First-principles data

formula	space group	system	method	surface energy [J/m2]
orthorhombic PtGe (100)	-	5.8-Å-thick slab	DFT-PBE	1.23
tetragonal Hg2MgSeTe2 (100)	I-4m2	9.2-Å-thick slab	DFT-PBE	0.17
monoclinic Ta2NbTe6 (010)	C2/m	5.4-Å-thick slab	DFT-PBEsol	0.68
cubic Li3As (110)	Fm-3m	6.5-Å-thick slab	DFT-PBE	0.70